Computed values

Formula	Space group	System	Method	Lowest optical phonon at the zone centre (negative if imaginary) [cm⁻¹]
ordered In0.25Ga0.75As	Pmm2, #25	biaxially strained by -1% in the (010) plane	HSE	59.46